First-principles data

Within r2SCAN, BaGa2O(BO3)2 (R32) is found to have a powder d of 1.38 pm/V, a largest d with pump and harmonic polarised alike of 2.00 pm/V and a Miller ratio of 0.362 pm/V.